Compound  System  Method  Remark  Ga 2p core-level shift (CLS) from the mean Ga binding energy in the pristine film [eV]
indium gallium oxide (amorphous, 1 In per 5 Ga)  Ga atom (neighbours O at 1.89, 1.94, 1.97 and 2.04 Å; H at 1.58 Å; nearest metal Ga at 2.96 Å; 1.58 Å from the defect) at interstitial H (charge -1; as H on metal; nearest metals Ga at 1.6 Å, Ga at 1.9 Å, Ga at 2.6 Å, Ga at 2.9 Å and Ga at 3.0 Å)  LAK ΔSCF on r2SCAN geometries  not checked against measurements; a learned potential made the glass; usually not the lowest form at this charge; without the cell's charged background, about 0.2 eV higher per unit of positive charge  0.03